Calculated properties

Task: estimate the TASK result for C4H4Cl2 [P-1].
Answer: electron effective mass 1.61 m_e